At the LAK on r2SCAN geometries level, a Zn atom (neighbours O at 1.93, 1.95, 1.98 and 2.03 Å; H at 1.80 Å; nearest metal Ga at 2.74 Å; 1.8 Å from the defect) at interstitial H (charge 0; as H on metal; nearest metals Zn at 1.8 Å, Ga at 2.5 Å, Ga at 2.6 Å, Ga at 2.8 Å and Zn at 2.9 Å) in amorphous InGaZnO4 (remark: a learned potential made the glass; the structure isn't a minimum in HSE06; the isotropic part lacks core polarization; this form is never the stable one in HSE06) shows an a_iso(⁶⁷Zn) of -49.4 MHz, a ⁶⁷Zn hyperfine tensor eigenvalue closest to zero of -31.8 MHz, an intermediate-magnitude principal value of the ⁶⁷Zn hyperfine tensor of -51.4 MHz and a ⁶⁷Zn hyperfine principal value (largest in magnitude) of -65.0 MHz.
According to HSE06 on r2SCAN geometries, a Zn atom (neighbours O at 1.95, 2.04, 2.10 and 2.28 Å; nearest metal Zn at 2.78 Å; 1.68 Å from the defect) at an O vacancy (charge +1; the missing O was bonded to 1 Ga and 3 Zn; nearest metals Zn at 1.7 Å, Zn at 1.7 Å, Zn at 2.5 Å, Ga at 2.8 Å and Zn at 3.1 Å) in amorphous 1:3:6 indium-gallium-zinc oxide (remark: not checked against measurements; a learned potential made the glass; the isotropic part lacks core polarization; this form is never the stable one in HSE06) has an a_iso(⁶⁷Zn) of 221 MHz, a ⁶⁷Zn hyperfine tensor eigenvalue closest to zero of 211 MHz, an intermediate-magnitude principal value of the ⁶⁷Zn hyperfine tensor of 214 MHz and a ⁶⁷Zn hyperfine principal value (largest in magnitude) of 237 MHz.
According to HSE06 on r2SCAN geometries, a Zn atom (neighbours O at 1.92, 1.92 and 2.04 Å; nearest metal Zn at 2.69 Å; 1.98 Å from the defect) at an O vacancy (charge +1; the missing O was bonded to 1 In and 3 Zn; nearest metals Zn at 2.0 Å, In at 2.0 Å, Zn at 2.3 Å, Zn at 2.4 Å and Zn at 3.6 Å) in amorphous indium zinc oxide with an atomic In:Zn ratio of 1:5 (remark: not checked against measurements; a learned potential made the glass; the isotropic part lacks core polarization; this form is never the stable one in HSE06) has an a_iso(⁶⁷Zn) of 87.0 MHz, a ⁶⁷Zn hyperfine tensor eigenvalue closest to zero of 78.0 MHz, an intermediate-magnitude principal value of the ⁶⁷Zn hyperfine tensor of 82.0 MHz and a ⁶⁷Zn hyperfine principal value (largest in magnitude) of 101 MHz.
At the LAK on r2SCAN geometries level, a Zn atom (neighbours O at 1.88, 1.93 and 1.95 Å; nearest metal In at 2.73 Å; 1.98 Å from the defect) at an O vacancy (charge +1; the missing O was bonded to 1 In and 3 Zn; nearest metals In at 1.6 Å, Zn at 2.0 Å, Zn at 2.2 Å, Zn at 2.6 Å and Zn at 3.0 Å) in amorphous 5:1:6 indium-gallium-zinc oxide (remark: not checked against measurements; a learned potential made the glass; the isotropic part lacks core polarization; this form is never the stable one in HSE06) shows an a_iso(⁶⁷Zn) of 48.9 MHz, a ⁶⁷Zn hyperfine tensor eigenvalue closest to zero of 37.9 MHz, an intermediate-magnitude principal value of the ⁶⁷Zn hyperfine tensor of 44.9 MHz and a ⁶⁷Zn hyperfine principal value (largest in magnitude) of 63.9 MHz.
According to HSE06 on r2SCAN geometries, a Zn atom (neighbours O at 1.96, 1.99, 2.00 and 2.01 Å; nearest metal Zn at 2.80 Å; 3.87 Å from the defect) at an O vacancy (charge +1; the missing O was bonded to 4 Zn; nearest metals Zn at 1.5 Å, Zn at 2.0 Å, Zn at 2.0 Å, Zn at 2.9 Å and Zn at 3.5 Å) in amorphous gallium zinc oxide with an atomic Ga:Zn ratio of 1:5 (remark: not checked against measurements; a learned potential made the glass; the isotropic part lacks core polarization; this form is never the stable one in HSE06) has an a_iso(⁶⁷Zn) of 6.1 MHz, a ⁶⁷Zn hyperfine tensor eigenvalue closest to zero of 5.7 MHz, an intermediate-magnitude principal value of the ⁶⁷Zn hyperfine tensor of 6.2 MHz and a ⁶⁷Zn hyperfine principal value (largest in magnitude) of 6.2 MHz.
According to HSE06 on r2SCAN geometries, the metal with the most spin at an O vacancy (charge +1) in amorphous 1:1:4 indium-gallium-zinc oxide (remark: not checked against measurements; a learned potential made the glass; the isotropic part lacks core polarization; such forms are almost never the stable ones; most sites may ionize in a larger cell) has an isotropic ⁶⁷Zn hyperfine coupling (mean over 9 sites where that is Zn) of 303 MHz, an isotropic ⁶⁷Zn hyperfine coupling (lowest of 9 sites where that is Zn) of 231 MHz, an isotropic ⁶⁷Zn hyperfine coupling (highest of 9 sites where that is Zn) of 426 MHz and a scatter (1σ) of the isotropic ⁶⁷Zn hyperfine coupling (over 9 sites where that is Zn) of 71 MHz.
At the HSE06 on r2SCAN geometries level, a Zn atom (neighbours O at 1.95, 1.96, 1.98 and 2.04 Å; nearest metal Zn at 2.74 Å; 3.92 Å from the defect) at an O vacancy holding one H (charge 0; as H on metal; the missing O was bonded to 4 Zn; nearest metals Zn at 1.7 Å, Zn at 1.8 Å, Zn at 2.3 Å, Zn at 3.2 Å and Zn at 3.4 Å) in amorphous indium zinc oxide with an atomic In:Zn ratio of 1:2 (remark: not checked against measurements; a learned potential made the glass; the isotropic part lacks core polarization; this form is never the stable one in HSE06) shows an a_iso(⁶⁷Zn) of -2.2 MHz, a ⁶⁷Zn hyperfine tensor eigenvalue closest to zero of 1.4 MHz, an intermediate-magnitude principal value of the ⁶⁷Zn hyperfine tensor of -3.8 MHz and a ⁶⁷Zn hyperfine principal value (largest in magnitude) of -4.3 MHz.
According to HSE06 on r2SCAN geometries, a Zn atom (neighbours O at 1.98, 1.99, 2.04 and 2.07 Å; nearest metal Ga at 2.87 Å; 4.38 Å from the defect) at an O vacancy holding one H (charge 0; as H on metal; the missing O was bonded to 2 Ga and 2 Zn; nearest metals Ga at 1.8 Å, Ga at 1.8 Å, Zn at 2.3 Å, Zn at 2.3 Å and Zn at 3.5 Å) in amorphous Ga-Zn oxide (Ga:Zn = 1:1) (remark: not checked against measurements; a learned potential made the glass; the isotropic part lacks core polarization; this form is never the stable one in HSE06) has an a_iso(⁶⁷Zn) of 15.4 MHz, a ⁶⁷Zn hyperfine tensor eigenvalue closest to zero of 15.0 MHz, an intermediate-magnitude principal value of the ⁶⁷Zn hyperfine tensor of 15.5 MHz and a ⁶⁷Zn hyperfine principal value (largest in magnitude) of 15.7 MHz.
At the LAK on r2SCAN geometries level, a Zn atom (neighbours O at 1.95, 2.02, 2.03 and 2.06 Å; nearest metal Zn at 3.02 Å; 4.21 Å from the defect) at an O vacancy (charge +1; the missing O was bonded to 1 Ga and 2 Zn; nearest metals Ga at 1.8 Å, Zn at 2.1 Å, Zn at 2.3 Å, Zn at 3.2 Å and Ga at 3.4 Å) in amorphous Ga-Zn oxide (Ga:Zn = 1:2) (remark: not checked against measurements; a learned potential made the glass; it may ionize in a larger cell; the isotropic part lacks core polarization; this form is never the stable one in HSE06) shows an a_iso(⁶⁷Zn) of 34.0 MHz, a ⁶⁷Zn hyperfine tensor eigenvalue closest to zero of 33.1 MHz, an intermediate-magnitude principal value of the ⁶⁷Zn hyperfine tensor of 33.5 MHz and a ⁶⁷Zn hyperfine principal value (largest in magnitude) of 35.4 MHz.
At the LAK on r2SCAN geometries level, a Zn atom (neighbours O at 1.94, 1.98, 2.09 and 2.44 Å; nearest metal In at 2.95 Å; 2.01 Å from the defect) at an O vacancy (charge +1; the missing O was bonded to 1 In, 1 Ga and 1 Zn; nearest metals Ga at 1.7 Å, Zn at 2.0 Å, In at 2.5 Å, Ga at 3.1 Å and In at 3.4 Å) in amorphous In-Ga-Zn oxide (In:Ga:Zn = 1:3:2) (remark: not checked against measurements; a learned potential made the glass; the isotropic part lacks core polarization; this form is never the stable one in HSE06) shows an a_iso(⁶⁷Zn) of 97.0 MHz, a ⁶⁷Zn hyperfine tensor eigenvalue closest to zero of 88.0 MHz, an intermediate-magnitude principal value of the ⁶⁷Zn hyperfine tensor of 90.0 MHz and a ⁶⁷Zn hyperfine principal value (largest in magnitude) of 114 MHz.
According to LAK on r2SCAN geometries, a Zn atom (neighbours O at 1.89, 1.89 and 1.98 Å; nearest metal Zn at 2.65 Å; 4.63 Å from the defect) at an O vacancy holding one H (charge 0; as H on metal; the missing O was bonded to 1 In, 1 Ga and 2 Zn; nearest metals Zn at 1.9 Å, Ga at 2.0 Å, In at 2.1 Å, Zn at 2.3 Å and Zn at 3.4 Å) in amorphous 1:1:2 indium-gallium-zinc oxide (remark: not checked against measurements; a learned potential made the glass; it may ionize in a larger cell; the isotropic part lacks core polarization; this form is never the stable one in HSE06) has an a_iso(⁶⁷Zn) of 69.6 MHz, a ⁶⁷Zn hyperfine tensor eigenvalue closest to zero of 61.7 MHz, an intermediate-magnitude principal value of the ⁶⁷Zn hyperfine tensor of 62.9 MHz and a ⁶⁷Zn hyperfine principal value (largest in magnitude) of 84.3 MHz.
According to HSE06 on r2SCAN geometries, a Zn atom (neighbours O at 1.95, 1.97, 1.98 and 2.03 Å; H at 1.67 Å; nearest metal In at 3.04 Å; 1.67 Å from the defect) at interstitial H (charge 0; as H on metal; nearest metals Zn at 1.7 Å, Zn at 2.3 Å, Ga at 2.9 Å, Ga at 3.2 Å and Ga at 3.3 Å) in amorphous In-Ga-Zn oxide (In:Ga:Zn = 3:2:1) (remark: a learned potential made the glass; the structure isn't a minimum in HSE06; the isotropic part lacks core polarization; this form is never the stable one in HSE06) has an a_iso(⁶⁷Zn) of -22.6 MHz, a ⁶⁷Zn hyperfine tensor eigenvalue closest to zero of 4.3 MHz, an intermediate-magnitude principal value of the ⁶⁷Zn hyperfine tensor of -25.8 MHz and a ⁶⁷Zn hyperfine principal value (largest in magnitude) of -46.4 MHz.
At the HSE06 on r2SCAN geometries level, a Zn atom (neighbours O at 2.04, 2.10, 2.14 and 2.16 Å; H at 1.70 Å; nearest metal Zn at 2.76 Å; 1.7 Å from the defect) at an O vacancy holding one H (charge 0; as H on metal; the missing O was bonded to 2 In and 1 Zn; nearest metals In at 2.0 Å, In at 2.0 Å, Zn at 3.0 Å, Zn at 3.3 Å and In at 3.7 Å) in amorphous indium zinc oxide with an atomic In:Zn ratio of 2:1 (remark: not checked against measurements; a learned potential made the glass; it may ionize in a larger cell; the isotropic part lacks core polarization; this form is never the stable one in HSE06) shows an a_iso(⁶⁷Zn) of 16.8 MHz, a ⁶⁷Zn hyperfine tensor eigenvalue closest to zero of 15.6 MHz, an intermediate-magnitude principal value of the ⁶⁷Zn hyperfine tensor of 15.9 MHz and a ⁶⁷Zn hyperfine principal value (largest in magnitude) of 19.0 MHz.
According to HSE06 on r2SCAN geometries, a Zn atom (neighbours O at 1.90, 1.94 and 2.09 Å; H at 1.70 Å; nearest metal In at 3.04 Å; 1.7 Å from the defect) at an O vacancy holding one H (charge 0; as H on metal; the missing O was bonded to 2 In and 1 Zn; nearest metals Zn at 1.8 Å, In at 2.1 Å, In at 2.3 Å, In at 3.4 Å and Zn at 3.4 Å) in amorphous 2:1:3 indium-gallium-zinc oxide (remark: not checked against measurements; a learned potential made the glass; it may ionize in a larger cell; the isotropic part lacks core polarization; this form is never the stable one in HSE06) has an a_iso(⁶⁷Zn) of 43.2 MHz, a ⁶⁷Zn hyperfine tensor eigenvalue closest to zero of 40.4 MHz, an intermediate-magnitude principal value of the ⁶⁷Zn hyperfine tensor of 41.3 MHz and a ⁶⁷Zn hyperfine principal value (largest in magnitude) of 48.0 MHz.
According to LAK on r2SCAN geometries, a Zn atom (neighbours O at 1.94, 2.10, 2.10, 2.11 and 2.19 Å; H at 1.89 Å; nearest metal Zn at 2.84 Å; 1.89 Å from the defect) at interstitial H (charge 0; as H on metal; nearest metals Zn at 1.7 Å, Zn at 1.9 Å, Zn at 2.7 Å, In at 3.0 Å and Zn at 3.1 Å) in amorphous 3:1:2 indium-gallium-zinc oxide (remark: a learned potential made the glass; the structure isn't a minimum in HSE06; the isotropic part lacks core polarization; this form is never the stable one in HSE06) has an a_iso(⁶⁷Zn) of -16.3 MHz, a ⁶⁷Zn hyperfine tensor eigenvalue closest to zero of -6.4 MHz, an intermediate-magnitude principal value of the ⁶⁷Zn hyperfine tensor of -20.1 MHz and a ⁶⁷Zn hyperfine principal value (largest in magnitude) of -22.3 MHz.
At the LAK on r2SCAN geometries level, a Zn atom (neighbours O at 1.89, 2.01, 2.02, 2.07 and 2.41 Å; nearest metal Zn at 2.72 Å; 4.25 Å from the defect) at an O vacancy (charge +1; the missing O was bonded to 2 Ga and 1 Zn; nearest metals Ga at 1.6 Å, Zn at 2.6 Å, Ga at 2.7 Å, Ga at 2.9 Å and Ga at 3.1 Å) in amorphous 1:2:1 indium-gallium-zinc oxide (remark: not checked against measurements; a learned potential made the glass; the isotropic part lacks core polarization; this form is never the stable one in HSE06) shows an a_iso(⁶⁷Zn) of 8.5 MHz, a ⁶⁷Zn hyperfine tensor eigenvalue closest to zero of 7.9 MHz, an intermediate-magnitude principal value of the ⁶⁷Zn hyperfine tensor of 8.4 MHz and a ⁶⁷Zn hyperfine principal value (largest in magnitude) of 9.2 MHz.